DFT results

* La5Pb3Sb (P63/mcm), Sn substituting for Pb, 16.7% Sn: DFT (LDA) density of states within about 0.4 eV of the Fermi energy 0.854 states/eV per atom
* ordered PbGe₄Se₁.₅S₀.₅Te₃ (Cm): PET-OMAD-S (machine-learned potential) ΔE_f -0.20 eV per atom
* NbSnSe₄ (C2/m): rev-vdW-DF2 volume 24.5 Å³ per atom
* ordered Mg₀.₅Zn₀.₅Se (Pmc2₁): DFT-PBEsol direction-averaged hole mass m_h (harmonic mean) 0.378 m0, isotropic shear modulus μ (Hill approximation) 19.19 GPa, Hill-averaged Young's modulus 51.59 GPa, VRH Poisson's ratio 0.344, speed of sound (longitudinal, polycrystalline) 4.363 km/s